We ran hybrid DFT (HSE06) on the (100) face of scandium sesquitelluride in #70 (6.1 Å film) and found that its computed band gap is 1.00 eV.
When Ti3TaCu2 in P4/mmm is calculated with vdW-DF3-opt2, the computed band gap is 0.00 eV.
When Ga$_{4}$AlPSb$_{4}$ in #8 is calculated with WC, the computed band gap is 0.00 eV.
When La$_{3}$RuIn in #194 is calculated with DFT (PBEsol), the computed band gap is 0.00 eV.